Computed values

Within r2SCAN, an O vacancy in a stack of orthorhombic Hf0.5Zr0.5O2 between TiN(111) electrodes with 5.6 more O per nm² (1.5 Å from the electrode's outer plane at interface 1, at a site bonded to 2 Hf + 3 Ti, 6.3×10¹³ per cm²) (remark: one site in one model; the defect moves or rebonds away from this site; the oxide holds a little charge at the Fermi level; only its sign was checked against measurements) is found to have a ΔΦ<sub>e</sub>, positive for increasing effective work function of 0.12 eV.
O on N's site in a stack of monoclinic HfO2(010) between TiN(001) electrodes with 3.7 more O per nm² (at a depth of 4.2 Å into the electrode from interface 1, bonded to 6 Ti, 9.4×10¹³ cm⁻²) was studied in LAK (remark: one site in one model; only its sign was checked against measurements), where its ΔΦ<sub>e</sub>, positive for increasing effective work function equals 0.04 eV.
a V_O in a stack of (010) m-ZrO<sub>2</sub> between (001) TiN electrodes (in the m-ZrO<sub>2</sub> dielectric, 4.3 Å from the terminating plane of the electrode at interface 2, first shell of 3 Zr, density per area 9.2×10¹³ cm⁻²) was studied in HSE06 (remark: one site in one model; includes a wider rearrangement of the stack; only its sign was checked against measurements), where its ΔΦ<sub>e</sub>, positive for increasing effective work function equals 0.00 eV.
interstitial N in a stack of amorphous HfO<sub>2</sub> sandwiched between Ti<sub>3</sub>AlC(001) electrodes (7.2×10¹³ cm⁻² in the outer plane of the electrode at interface 1) was studied in r2SCAN (remark: one site in one model; the oxide holds a little charge at the Fermi level; only its sign was checked against measurements), where its ΔΦ<sub>e</sub>, positive for increasing effective work function equals 0.03 eV.
an O vacancy in a stack of orthorhombic Hf0.5Zr0.5O2 between W(001) electrodes with 6.0 more O per nm² (2.1 Å from the outermost atomic plane of the electrode at interface 1, coordinated by 1 W and 2 Zr, 7.5×10¹³ cm⁻²) was studied in PBEsol (remark: one site in one model; only its sign was checked against measurements), where its ΔΦ<sub>e</sub>, positive for increasing effective work function equals -0.14 eV.
interstitial nitrogen in an m-HfO<sub>2</sub>(001) stack contacted on both sides by TaN(001) electrodes (2.2 angstrom from the electrode's outer atomic plane at interface no. 1, 7.5×10¹³ per square centimetre) was studied in r2SCAN (remark: one site in one model; includes another atom's leaving its site; includes a wider rearrangement of the stack; another form of the defect shifts it differently; only its sign was checked against measurements), where its ΔΦ<sub>e</sub>, positive for increasing effective work function equals -0.01 eV.
an O vacancy in a stack of amorphous Al2O3 between TiN(001) electrodes with 5.2 more O per nm² (1.9 Å from the electrode's outer plane at interface 1, at a site bonded to 2 Al + 1 Ti, 8.6×10¹³ per cm²) was studied in r2SCAN (remark: one site in one model; includes a wider rearrangement of the stack; only its sign was checked against measurements), where its ΔΦ<sub>e</sub>, positive for increasing effective work function equals -0.64 eV.
Al on W's site in a stack of monoclinic HfO2(010) between W(110) electrodes with 5.6 more O per nm² (electrode surface layer at interface 1, local coordination 1×O + 10×W, areal concentration 9.4×10¹³ cm⁻²) was studied in PBEsol (remark: one site in one model; only its sign was checked against measurements), where its ΔΦ<sub>e</sub>, positive for increasing effective work function equals -0.01 eV.